1. WReS$_{2}$Te$_{2}$ (P$\bar{6}$m2): PBE+D3(BJ) lattice parameter along the a axis 3.236 Å, unit-cell parameter c 13.12 Å, ρ 9.618 g cm⁻³, average distance from each atom to its closest neighbor 2.566 Å
2. Ta$_{3}$Nb (Fm$\bar{3}$m): SevenNet-l3i5 (machine-learned potential) volume 18.3 Å3/atom